Crystal & Case & Theory & Remark & 0/-1 CTL relative to the Al0.25Ga0.75N VBM [eV] \\
\hline
an N vacancy near the interface of Si3N4 on the polar faces of Al0.25Ga0.75N & 5.3 Å into the amorphous Si3N4 from interface 2, the N face, (000-1), of Al0.25Ga0.75N against Si3N4, at a site bonded to 3 Si & HISS & one site in one model; a metastable level in HSE06; a lower state of another sort isn't counted; the same calculation in HSE06 missed its lab check & 3.39 \\